{"formula": "Mo-site Cr in free-standing 2H-MoSe2 single layer", "xc": "HSE06", "remark": "a hybrid suits the metal reservoir poorly; not checked against measurements", "formation energy when neutral (from bcc Cr and bcc Mo) [eV]": 1.50}
{"formula": "O on S's site beside O on S's site across the layer in free-standing monolayer 2H-MoS2", "xc": "rev-vdW-DF2", "remark": "a lower bound, as the guest's own compounds aren't counted; not checked against measurements", "formation energy when neutral (Mo-rich, with O from O2 gas) [eV]": -5.53, "formation energy when neutral (S-rich, with O from O2 gas) [eV]": -2.85}
{"formula": "N on Se's site in free-standing monolayer InSe", "xc": "HSE06", "remark": "a lower bound, as the guest's own compounds aren't counted; not checked against measurements", "formation energy when neutral (In-rich, with N from N2 gas) [eV]": 2.00, "formation energy when neutral (Se-rich, with N from N2 gas) [eV]": 3.29}
{"formula": "H-adatom-decorated Cr_W in isolated 1L 2H-WS2", "xc": "rev-vdW-DF2", "remark": "not checked against measurements", "formation energy when neutral (from bcc Cr, H2 gas and bcc W) [eV]": 1.72}
{"formula": "Mo-site Ta in free-standing 2H-MoTe2 single layer", "xc": "r2SCAN+rVV10", "remark": "not checked against measurements", "formation energy when neutral (from bcc Ta and bcc Mo) [eV]": -0.16}
{"formula": "W-site Re in free-standing 2H-WSe2 single layer", "xc": "HSE06", "remark": "a hybrid suits the metal reservoir poorly; not checked against measurements", "formation energy when neutral (from hcp Re and bcc W) [eV]": 1.50}
{"formula": "O_S substitutional impurity in free-standing monolayer GeS with a puckered honeycomb lattice", "xc": "r2SCAN+rVV10", "remark": "not checked against measurements", "formation energy when neutral (from O2 gas and α-S) [eV]": -1.50}
{"formula": "N_S point defect in suspended monolayer 1T-HfS2", "xc": "HSE06", "remark": "depends on the cell's size; not checked against measurements", "formation energy when neutral (from N2 gas and α-S) [eV]": 2.22}
{"formula": "an adatom of K on free-standing monolayer 1T-PtSe2", "xc": "r2SCAN+rVV10", "remark": "depends on the cell's size; not checked against measurements", "formation energy when neutral (from bcc K) [eV]": -1.22}
{"formula": "As-for-B substitution in a suspended h-BN monolayer", "xc": "rev-vdW-DF2", "remark": "depends on the cell's size; a lower bound, as the guest's own compounds aren't counted; not checked against measurements", "formation energy when neutral (B-rich, with As from solid As) [eV]": 3.98, "formation energy when neutral (N-rich, with As from solid As) [eV]": 1.43}
{"formula": "O on Se's site in free-standing monolayer GaSe", "xc": "rev-vdW-DF2", "remark": "not checked against measurements", "formation energy when neutral (from O2 gas and solid Se) [eV]": -1.46}
{"formula": "free-standing single layer of 1T-ZrSe2 with one adsorbed aluminum atom", "xc": "rev-vdW-DF2", "remark": "depends on the cell's size; not checked against measurements", "formation energy when neutral (from fcc Al) [eV]": 0.62}